r²SCAN predicts that LaMg [Cmcm] (lattice parameters set to LaIn values) has a ⟨dNN⟩ of 3.091 Å and a mean distance between the magnesium site and the 2 closest atoms of 2.857 Å. PBEsol predicts that Ca2Pd3Ag [R-3m] has a resistivity ρ at 300 K of 11.4 μΩ·cm. PBEsol gives SrPbNb2O8 [C2/m] a static dielectric constant ε0 of 9.0. r²SCAN gives AgAuSn4 [P4/mmm] a volume of 25.5 Å3/atom. PET-OMat-S (machine-learned potential) predicts that InGaAl2P2Sb2 [P2] (ε_biax = +1.2% in the (001) plane) (remark: without LO-TO splitting) has a highest phonon wavenumber at q = 0 (without LO–TO splitting) of 359 cm⁻¹. PBEsol predicts that Al4PN3 [Pm-3m] has a volume of 10.4 Å3/atom. PET-OMAD-S (machine-learned potential) gives Mg3HgTe4 [P-43m] a mixing energy relative to HgTe and MgTe in the F-43m structure of 10.47 meV atom⁻¹. HSE06 gives Sr2LaRuO6 [P-1] (remark: not the ground state) a max. atomic spin moment ms of 1.900 μ_B. r2SCAN+D3(BJ) gives Pt3TeSSe4 [P3m1] (ε_biax = -1% in the (0001) plane) a unit-cell parameter a of 3.716 Å, a lattice parameter c of 15.96 Å, a mass per unit volume of 9.227 g/cc, a ⟨dNN⟩ of 2.510 Å, a shortest S–neighbor distance in the first coordination shell of 2.461 Å and a maximum first-shell S–neighbour separation r_max of 2.461 Å. SevenNet-l3i5 (machine-learned potential) gives Rb2KAlF6 [P-3m1] a lowest zone-center optical phonon frequency (negative if imaginary) of -49.11 cm⁻¹. MACE-MPA-0 (machine-learned potential) predicts that MgAgInSi [Cm] has a formation enthalpy of 0.07 eV atom⁻¹. r²SCAN predicts that SrCaCd2 [Fm-3m] (lattice parameters set to SrCaAg2 values) has a ⟨dNN⟩ of 3.292 Å and a mean distance between the cadmium site and the 8 closest atoms of 3.292 Å.